Simulation summary

[r2SCAN+SOC] Y2Pd3RhGe4 (C222), Pt substituting for Pd (4-fold site), 1 in 9: density of states within about 0.4 eV of the Fermi level = 0.459 states/eV per atom
[GGA-PBEsol] La5Co2Te (Fmmm), Al substituting for Co, 1 in 8: density of states within about 0.4 eV of the Fermi level = 1.067 states/eV per atom